tetragonal Cu2ZnAl (space group P4/mmm)
functional: r²SCAN
cell volume per atom: 12.6 Å^3/atom

Ti2MoC2N (space group P63/mmc), spin-orbit: if heavy
functional: isotropic Eliashberg theory in r2SCAN
isotropic Eliashberg Tc: 19.0 K

rhombohedral CdAlGe3Si3AsS (space group R3m)
functional: r²SCAN
E_compound − E_competing phases: 33 meV atom⁻¹

Ag2BeGeTe4 (space group I-42m)
functional: HSE06
remark: without spin-orbit coupling
calculated energy gap: 0.20 eV

ReAlSi (space group I4mm)
functional: r²SCAN
ΔEf: -0.50 eV/atom

tetragonal MgGa2GeN4 (space group I-42m)
functional: HSE06
calculated energy gap: 3.43 eV

9R-barium ruthenate, double counting: fixed, bands: r2scan, kelvin: 600
functional: r2SCAN+DMFT at 600 K with no U on the anions and a fixed double counting
change in resistivity ρ on lowering the assumed scattering rate from Γ to Γ/10: 76 %

(VO)2P2O7 (space group Pbcn)
functional: Boltzmann equation in r2SCAN+U
relative contribution of phonon coherences to the lattice thermal conductivity at 300 K (BTE, r2SCAN+U): 8.29 %
average phonon linewidth-to-frequency ratio at 300 K from the Boltzmann transport equation with r2SCAN+U: 1.68 %